Computed values

RbCO3 in R-3c, in the CsCO3 lattice by SevenNet-l3i5 (machine-learned potential) (remark: without LO-TO splitting) -> highest phonon wavenumber at q = 0 (without LO–TO splitting) 1398 cm-1
MoWTa2 in F-43m by EAM (force field) (remark: without LO-TO splitting) -> highest phonon wavenumber at q = 0 (without LO–TO splitting) 197 cm-1
Sn4PbO9 in C2 by HSE06 hybrid DFT (remark: without LO-TO splitting) -> highest phonon wavenumber at q = 0 (without LO–TO splitting) 840 cm-1
Rb4CdP2 in R-3m by r2SCAN meta-GGA (remark: without LO-TO splitting) -> highest phonon wavenumber at q = 0 (without LO–TO splitting) 341 cm-1
Pb5S4Se in C2/m by DFT (PBEsol) (remark: without LO-TO splitting) -> highest phonon wavenumber at q = 0 (without LO–TO splitting) 216 cm-1
SnCuLiMgS4 in I-4, +2% (001) biaxial strain by DFT (PBEsol) (remark: without LO-TO splitting) -> highest phonon wavenumber at q = 0 (without LO–TO splitting) 380 cm-1
AlAsO4 in P2_1 by DFT (PBEsol) (remark: without LO-TO splitting) -> highest phonon wavenumber at q = 0 (without LO–TO splitting) 1077 cm-1
Zn4BeSe3Te2 in Imm2 by r2SCAN meta-GGA (remark: without LO-TO splitting) -> highest phonon wavenumber at q = 0 (without LO–TO splitting) 481 cm-1
BaAu2BP in I4mm by HSE06 hybrid DFT (remark: without LO-TO splitting) -> highest phonon wavenumber at q = 0 (without LO–TO splitting) 816 cm-1
Zn4PdPt2 in I4/mmm by HSE06 hybrid DFT (remark: without LO-TO splitting) -> highest phonon wavenumber at q = 0 (without LO–TO splitting) 233 cm-1
Fe2TiSi in Fm-3m by r2SCAN meta-GGA (remark: without LO-TO splitting) -> highest phonon wavenumber at q = 0 (without LO–TO splitting) 354 cm-1
Mg6NiPtPd4 in I4/mmm by r2SCAN meta-GGA (remark: without LO-TO splitting) -> highest phonon wavenumber at q = 0 (without LO–TO splitting) 328 cm-1